1. RbInTe2 in I4/mcm, (101) surface, 5.6 Å film: PET-OMAD-S (machine-learned potential) surface energy σ 0.12 J m⁻²
2. (100)-oriented tetragonal IrPdGe surface in P4/nmm, slab thickness = 7.8 Å: r²SCAN density of electronic states g(E) within roughly 0.2 eV on either side of the Fermi level 0.635 states/eV per atom